Computed values

In-site-doped InP (F-43m) with 6.1×10²⁰ Be atoms per cm³ (3.12% of that sublattice) (periodic array of neutral dopants, at the undoped r2SCAN+rVV10 lattice, no spin-orbit coupling) was studied in LAK on r²SCAN geometries (remark: the same calculation in HSE06 missed its lab check), where its Moss–Burstein shift from rigid-band doping of the pure host to the same hole concentration equals 0.315 eV, its rigid-band optical mass of the undoped host at the same hole density equals 0.551 m_e and its unscreened intraband plasma energy ħω_p of the dopant-free host with the Fermi level rigidly shifted to the same hole density equals 1.24 eV. Within r²SCAN, Fd-3m Ge_(1−x)As_x with x = 1.85% (8.1×10²⁰ substitutional As atoms per cm³) (periodic array of neutral dopants, at the undoped r2SCAN lattice, no spin-orbit coupling, conduction band edge taken at L) (remark: the same calculation in HSE06 missed its lab check; the sampled k-points may miss some valleys) is found to have an optical gap widening in a charged cell of the undoped host with as many extra electrons and a uniform positive background of 0.513 eV, an optical effective mass m*_opt of the dopant-free host with as many extra electrons and a uniform neutralizing background of 0.176 m_e and an unscreened ωp of the jellium-compensated pristine host at equal electron concentration of 2.52 eV. Within r²SCAN, F-43m GaAs with [Te_As] = 1.4×10²¹ cm⁻³ (6.25% of As sites) (periodic array of neutral dopants, at the undoped r2SCAN lattice, no spin-orbit coupling) (remark: the same calculation in HSE06 missed its lab check; the sampled k-points may miss some valleys) is found to have an optical gap widening in a charged cell of the undoped host with as many extra electrons and a uniform positive background of 0.943 eV, an optical effective mass m*_opt of the dopant-free host with as many extra electrons and a uniform neutralizing background of 0.233 m_e and an unscreened ωp of the jellium-compensated pristine host at equal electron concentration of 2.85 eV. Within TASK on r²SCAN geometries, Fd-3m Ge_(1−x)As_x with x = 1.56% (6.8×10²⁰ substitutional As atoms per cm³) (periodic array of neutral dopants, at the undoped r2SCAN lattice, no spin-orbit coupling, conduction band edge taken at L) (remark: the same calculation in HSE06 missed its lab check; the sampled k-points may miss some valleys) is found to have an optical gap widening in a charged cell of the undoped host with as many extra electrons and a uniform positive background of 0.530 eV, an optical effective mass m*_opt of the dopant-free host with as many extra electrons and a uniform neutralizing background of 0.166 m_e and an unscreened ωp of the jellium-compensated pristine host at equal electron concentration of 2.38 eV. heavily doped β-Ga2O3 (C2/m) in which Hf occupies 2.5% of the Ga positions (N_Hf = 9.5×10²⁰ cm⁻³) (periodic array of neutral dopants, site beside 6 O, at the undoped r2SCAN lattice, no spin-orbit coupling) was studied in LAK on r²SCAN geometries (remark: the same calculation in HSE06 missed its lab check), where its ΔEBM (pristine host, rigid-band model, equal electron density) equals 1.027 eV, its electron effective mass from the plasma frequency (undoped host, rigid bands, same n) equals 0.427 m_e and its unscreened ħω_p (undoped host, rigid bands, same electron concentration) equals 1.75 eV. Within r²SCAN, ZnO (P63mc) with Hf on 2.78% of the Zn sites (1.2×10²¹ cm⁻³) (periodic array of neutral dopants, at the undoped r2SCAN lattice, no spin-orbit coupling) (remark: the same calculation in HSE06 missed its lab check) is found to have a ΔEBM (pristine host, rigid-band model, equal electron density) of 1.891 eV, an electron effective mass from the plasma frequency (undoped host, rigid bands, same n) of 0.566 m_e and an unscreened ħω_p (undoped host, rigid bands, same electron concentration) of 2.39 eV. Within r²SCAN, bulk SnO2 (P42/mnm) in which Nb substitutes for 6.25 mol% of the Sn (dopant density 1.7×10²¹ cm⁻³) (periodic array of neutral dopants, at the undoped r2SCAN lattice, no spin-orbit coupling) (remark: the same calculation in HSE06 missed its lab check; dopant states pin the Fermi level, so the carrier count is an estimate) is found to have a ΔEBM (pristine host, rigid-band model, equal electron density) of 0.747 eV, an electron effective mass from the plasma frequency (undoped host, rigid bands, same n) of 0.309 m_e and an unscreened ħω_p (undoped host, rigid bands, same electron concentration) of 1.21 eV. GaN (P63mc) with Cd on 2.08% of the Ga sites (9.2×10²⁰ cm⁻³) (periodic array of neutral dopants, at the undoped r2SCAN lattice, no spin-orbit coupling) was studied in r²SCAN (remark: the same calculation in HSE06 missed its lab check), where its optical band gap widening equals 0.025 eV. Within r²SCAN, the P63mc phase of ZnO incorporating 1.2×10²¹ Sb atoms per cm³ in place of 2.78% of its Zn atoms (periodic array of neutral dopants, at the undoped r2SCAN lattice, site symmetry 3m, no spin-orbit coupling) (remark: the same calculation in HSE06 missed its lab check; another form is close in energy, and other methods may prefer it) is found to have a ΔEBM (pristine host, rigid-band model, equal electron density) of 1.353 eV, an electron effective mass from the plasma frequency (undoped host, rigid bands, same n) of 0.470 m_e and an unscreened ħω_p (undoped host, rigid bands, same electron concentration) of 1.86 eV. Ge (Fd-3m) with Bi on 3.12% of the Ge sites (1.4×10²¹ cm⁻³) (periodic array of neutral dopants, at the undoped r2SCAN lattice, no spin-orbit coupling, conduction band edge taken at L) was studied in r²SCAN (remark: the same calculation in HSE06 missed its lab check), where its ΔEBM (pristine host, rigid-band model, equal electron density) equals 0.639 eV, its electron effective mass from the plasma frequency (undoped host, rigid bands, same n) equals 0.202 m_e and its unscreened ħω_p (undoped host, rigid bands, same electron concentration) equals 3.05 eV. Within TASK on r²SCAN geometries, As-site-doped GaAs (F-43m) with 8.1×10²⁰ C atoms per cm³ (3.7% of that sublattice) (periodic array of neutral dopants, at the undoped r2SCAN lattice, no spin-orbit coupling) (remark: the same calculation in HSE06 missed its lab check) is found to have a Moss–Burstein shift from rigid-band doping of the pure host to the same hole concentration of 0.465 eV, a rigid-band optical mass of the undoped host at the same hole density of 0.404 m_e and an unscreened intraband plasma energy ħω_p of the dopant-free host with the Fermi level rigidly shifted to the same hole density of 1.67 eV. Within TASK on r²SCAN geometries, In-site-doped InAs (F-43m) with 5.6×10²⁰ Zn atoms per cm³ (3.12% of that sublattice) (periodic array of neutral dopants, at the undoped r2SCAN+rVV10 lattice, no spin-orbit coupling) (remark: the same calculation in HSE06 missed its lab check) is found to have an optical band gap widening of 0.363 eV, a hole optical effective mass of 0.465 m_e and an ωp (unscreened) of 1.28 eV. Ga-site-doped GaAs (F-43m) with 6.9×10²⁰ Zn atoms per cm³ (3.12% of that sublattice) (periodic array of neutral dopants, at the undoped r2SCAN lattice, no spin-orbit coupling) was studied in TASK on r²SCAN geometries (remark: the same calculation in HSE06 missed its lab check), where its optical band gap widening equals 0.387 eV, its hole optical effective mass equals 0.403 m_e and its ωp (unscreened) equals 1.53 eV. InAs (F-43m) with Cd on 1.56% of the In sites (2.8×10²⁰ cm⁻³) (periodic array of neutral dopants, at the undoped r2SCAN+rVV10 lattice, no spin-orbit coupling) was studied in LAK on r²SCAN geometries (remark: the same calculation in HSE06 missed its lab check), where its Moss–Burstein shift from rigid-band doping of the pure host to the same hole concentration equals 0.239 eV, its rigid-band optical mass of the undoped host at the same hole density equals 0.482 m_e and its unscreened intraband plasma energy ħω_p of the dopant-free host with the Fermi level rigidly shifted to the same hole density equals 0.891 eV. In-site-doped InP (F-43m) with 6.1×10²⁰ Si atoms per cm³ (3.12% of that sublattice) (periodic array of neutral dopants, at the undoped r2SCAN+rVV10 lattice, no spin-orbit coupling) was studied in TASK on r²SCAN geometries (remark: the same calculation in HSE06 missed its lab check; the sampled k-points may miss some valleys), where its optical gap widening in a charged cell of the undoped host with as many extra electrons and a uniform positive background equals 0.792 eV, its optical effective mass m*_opt of the dopant-free host with as many extra electrons and a uniform neutralizing background equals 0.281 m_e and its unscreened ωp of the jellium-compensated pristine host at equal electron concentration equals 1.73 eV.